First-principles data

trigonal cesium sodium manganese hydride (Cs₂NaMnH₆) (P3̄m1, No. 164), neutral cesium interstitial, 60-atom cell by DFT-HSE06 -> total spin moment per cell 13 Bohr magnetons, maximum site-projected spin moment 1.695 Bohr magnetons
orthorhombic W₃NbMo₂Pt₂ intermetallic (I2₁2₁2₁, No. 24) by PET-OMAD-S (machine-learned potential) -> Voigt–Reuss–Hill shear modulus 79.80 GPa, VRH-averaged elastic modulus E 217.4 GPa, maximum phonon frequency at Γ (simulation cell) 227.3 1/cm, enthalpy of mixing ΔH_mix from the P4̄m2 end members W₃Mo₃Pt₂ and W₃Nb₃Pt₂ 0.148 meV/atom, Hill-averaged Poisson ratio 0.362, longitudinal wave velocity of the polycrystalline aggregate 4.744 km s⁻¹
Pt4Ni (I4/m), (110) surface, 8.6 Å film by BEEF-vdW -> magnetic moment per atom 0.32 μB/atom
tetragonal Hf₄CuZn₃ intermetallic (P4/mmm, No. 123), (110) face, 11.4 Å film by r2SCAN+D3(BJ) -> electronic density of states near the Fermi level (within about 0.2 eV) 0.879 states/eV per atom